Q: What does GGA-PBEsol give for ordered Cs₀.₂₅Rb₀.₂₅K₀.₅CaSb [I4mm, No. 107]?
A: The enthalpy of formation is -0.8 eV per atom.

Q: What does r²SCAN+rVV10 give for Mo3WTe2S2Se4 [Pm]?
A: The enthalpy of formation is -0.6 eV per atom.

Q: What does r²SCAN give for CuGaPd₄ [C2/m, No. 12]?
A: The enthalpy of formation is -0.4 eV per atom.

Task: estimate the GGA-PBEsol result for BaAg4Sb2 [R-3m].
Answer: enthalpy of formation -0.3 eV per atom

Task: estimate the SevenNet-0+D3(BJ) (machine-learned potential) result for Na2MgCl2Br2 [Cmmm].
Answer: enthalpy of formation -1.9 eV per atom

Task: estimate the r²SCAN result for InGa2AlSb4 [Aem2].
Answer: enthalpy of formation -0.2 eV per atom

Task: estimate the GGA-PBEsol result for Mn₂Se₄Si [I4̄2m, No. 121].
Answer: enthalpy of formation -0.3 eV per atom

Task: estimate the LDA result for Ga₄V [Im3̄m, No. 229] (remark: doubtful: it includes the strain energy of another functional's geometry).
Answer: enthalpy of formation -0.1 eV per atom

Q: What does PET-OMat-S (machine-learned potential) give for BeTe [P4₂/mnm, No. 136]?
A: The enthalpy of formation is -0.3 eV per atom.

Task: estimate the GGA-PBEsol result for Ba₂Cd₂Cu₂O₅ [C2/m, No. 12].
Answer: enthalpy of formation -1.4 eV per atom

Q: What does SCAN+rVV10 give for WFe2Ni5 [I4/mmm] (remark: doubtful: it includes the strain energy of another functional's geometry)?
A: The enthalpy of formation is 0.0 eV per atom.

Task: estimate the MS1 result for Sc₂SeTl [R3m, No. 160].
Answer: enthalpy of formation -1.0 eV per atom

Q: What does LDA give for Ga₂SeTe₂ [R3m, No. 160] (remark: doubtful: it includes the strain energy of another functional's geometry)?
A: The enthalpy of formation is -0.3 eV per atom.

Task: estimate the MACE-MPA-0 (machine-learned potential) result for GaAlO3 [R3m].
Answer: enthalpy of formation -2.5 eV per atom

Task: estimate the SCAN+rVV10 result for LaLu₂O₇Ta [Cmcm, No. 63] (remark: doubtful: it includes the strain energy of another functional's geometry).
Answer: enthalpy of formation -3.8 eV per atom

Task: estimate the PET-OMat-S (machine-learned potential) result for Pt2Re2Se5Te3 [P3m1] (remark: doubtful: it includes the strain energy of another functional's geometry).
Answer: enthalpy of formation 0.0 eV per atom

Q: What does LDA give for InLiO₂ [P6₃/mmc, No. 194]?
A: The enthalpy of formation is -1.9 eV per atom.

Task: estimate the SevenNet-0 (machine-learned potential) result for BSn₃Ta₅ [P6₃/mcm, No. 193].
Answer: enthalpy of formation -0.1 eV per atom

Q: What does HSE06 give for CoPtSi₂Zr₂ [C2/m, No. 12]?
A: The enthalpy of formation is -1.0 eV per atom.

Q: What does MS0 give for SnGe3Si6 [Imm2] (remark: doubtful: it includes the strain energy of another functional's geometry)?
A: The enthalpy of formation is 0.1 eV per atom.

Q: What does GGA-PBEsol give for Ni₇Pb [P6̄m2, No. 187]?
A: The enthalpy of formation is 0.1 eV per atom.

Task: estimate the PET-MAD-S 1.6 (machine-learned potential) result for Mg2SSe [P3m1].
Answer: enthalpy of formation -1.6 eV per atom

Task: estimate the r²SCAN result for AgNaO₂ [Cmcm, No. 63].
Answer: enthalpy of formation -0.8 eV per atom

Q: What does HSE06 give for Au₆MgPt [I4/mmm, No. 139] (remark: doubtful: it includes the strain energy of another functional's geometry)?
A: The enthalpy of formation is -0.3 eV per atom.